DFT results

Q: What does r²SCAN give for tetragonal ordered ZnTe0.2Se0.8 (space group I-4m2, no. 119)?
A: The density is 5.37 g/cm³, the energy relative to competing phases is 15 meV per atom and the E_coh is 2.75 eV atom⁻¹.

Task: estimate the r²SCAN result for BaSBr (space group P21/c).
Answer: density 4.12 g/cm³, energy relative to competing phases 94 meV per atom and E_coh 4.12 eV atom⁻¹

Q: What does r²SCAN give for tetragonal SnGe2O6 (space group P4_2/mnm, no. 136)?
A: The density is 6.51 g/cm³, the energy relative to competing phases is 36 meV per atom and the E_coh is 4.92 eV atom⁻¹.

Task: estimate the r²SCAN+rVV10 result for YMgCo2Ni2 (space group Imm2).
Answer: density 6.81 g/cm³, energy relative to competing phases 32 meV per atom, E_coh 4.50 eV atom⁻¹ and Fermi-level density of states 0.42 per eV per atom

Q: What does r²SCAN give for tetragonal ordered Zr0.75Ti0.25O2 (space group I-42m, no. 121)?
A: The density is 5.61 g/cm³, the energy relative to competing phases is 22 meV per atom and the E_coh is 7.32 eV atom⁻¹.

Task: estimate the r²SCAN result for hexagonal PrPd2In (space group P6_3/mmc, no. 194).
Answer: density 9.02 g/cm³, energy relative to competing phases -18 meV per atom and Fermi-level density of states 0.51 per eV per atom

In the lab, CdSnP2 (I-42d) shows a density of 4.85 g/cm³ (chalcopyrite, 298 K, X-ray).
Q: What does r²SCAN give for chalcopyrite cadmium tin diphosphide (space group I-42d, no. 122)?
A: The density is 4.77 g/cm³, the energy relative to competing phases is -26 meV per atom and the E_coh is 2.95 eV atom⁻¹.

Task: estimate the r²SCAN+rVV10 result for orthorhombic GdSeI (space group Pmmn, no. 59).
Answer: density 5.59 g/cm³, energy relative to competing phases 7 meV per atom and E_coh 4.72 eV atom⁻¹

When Sr3P2 (phase not stated) is measured, the density is 2.68 g/cm³.
Q: What does r²SCAN+rVV10 give for tetragonal Sr3P2 (tristrontium diphosphide) (space group I-42d, no. 122)?
A: The density is 3.59 g/cm³, the energy relative to competing phases is -24 meV per atom and the E_coh is 3.86 eV atom⁻¹.

Task: estimate the r²SCAN+rVV10 result for rhombohedral Bi3SbTe6 (space group R3m, no. 160).
Answer: density 7.25 g/cm³, energy relative to competing phases 1 meV per atom and E_coh 2.75 eV atom⁻¹

Task: estimate the r²SCAN result for Mg6Ni (space group Cmcm).
Answer: density 2.45 g/cm³, energy relative to competing phases 22 meV per atom, E_coh 2.16 eV atom⁻¹ and Fermi-level density of states 0.37 per eV per atom

Task: estimate the r²SCAN+rVV10 result for ScHf2Sn (space group Cmcm).
Answer: density 9.37 g/cm³, energy relative to competing phases -17 meV per atom, E_coh 5.72 eV atom⁻¹ and Fermi-level density of states 0.52 per eV per atom

Q: What does r²SCAN+D4 give for rhombohedral Y4N3 (space group R-3m, no. 166) (no spin)?
A: The density is 5.46 g/cm³ and the Fermi-level density of states is 0.414 per eV per atom.

Task: estimate the r²SCAN result for cubic Ti6IrZn (space group Pm-3, no. 200).
Answer: density 7.11 g/cm³, energy relative to competing phases 16 meV per atom, E_coh 4.95 eV atom⁻¹ and Fermi-level density of states 0.75 per eV per atom

Experimentally, ZnCO3 (R-3c) has a density of 4.4 g/cm³ (smithsonite).
Task: estimate the r²SCAN result for smithsonite (zinc(II) carbonate) (space group R-3c, no. 167).
Answer: density 4.46 g/cm³, energy relative to competing phases -99 meV per atom and E_coh 5.07 eV atom⁻¹

Task: estimate the r²SCAN result for HfTaGaC (space group P-3m1).
Answer: density 12.11 g/cm³, energy relative to competing phases 43 meV per atom, E_coh 6.90 eV atom⁻¹ and Fermi-level density of states 0.30 per eV per atom

Q: What does r²SCAN give for tetragonal KNi2Ge2 (space group I4/mmm, no. 139)?
A: The density is 4.95 g/cm³, the energy relative to competing phases is 104 meV per atom, the E_coh is 3.75 eV atom⁻¹ and the Fermi-level density of states is 0.52 per eV per atom.

Q: What does PBEsol give for Fe3GaSi2 (space group P-3m1)?
A: The density is 7.65 g/cm³, the energy relative to competing phases is 38 meV per atom and the Fermi-level density of states is 0.55 per eV per atom.

Q: What does r²SCAN give for trigonal Fe2Zn (space group P-3m1, no. 164)?
A: The density is 8.12 g/cm³, the energy relative to competing phases is 46 meV per atom, the E_coh is 3.57 eV atom⁻¹ and the Fermi-level density of states is 0.53 per eV per atom.

Task: estimate the r²SCAN result for monoclinic Ca2BN (space group C2/m, no. 12).
Answer: density 2.20 g/cm³, energy relative to competing phases 15 meV per atom, E_coh 4.61 eV atom⁻¹ and Fermi-level density of states 0.29 per eV per atom

Task: estimate the r²SCAN result for Cu2TiS4 (space group Imma).
Answer: density 4.05 g/cm³, energy relative to competing phases 46 meV per atom, E_coh 4.23 eV atom⁻¹ and Fermi-level density of states 0.18 per eV per atom

Task: estimate the r²SCAN result for Tm3RuZn2 (space group P-3m1).
Answer: density 10.17 g/cm³, energy relative to competing phases 5 meV per atom and Fermi-level density of states 0.45 per eV per atom

In the lab, ZrC (Fm-3m) shows a density of 6.73 g/cm³ (cubic, 293 K) and a cohesive energy of 7.875 eV per atom (NaCl type).
Task: estimate the r²SCAN result for B1 zirconium(IV) carbide.
Answer: density 6.56 g/cm³, energy relative to competing phases -20 meV per atom, E_coh 7.65 eV atom⁻¹ and Fermi-level density of states 0.13 per eV per atom

Q: What does r²SCAN+rVV10 give for monoclinic PbHgS (space group P2_1/m, no. 11)?
A: The density is 8.44 g/cm³, the energy relative to competing phases is 149 meV per atom and the E_coh is 2.58 eV atom⁻¹.